* tetragonal MgNiRh14 [P4/mmm]: r2SCAN mean spins with what they induce (Ni) 2.23 μB
* monoclinic CsRbCoCl4 [P2_1/m]: r²SCAN+U+rVV10 mean spins with what they induce (Co) 3 μB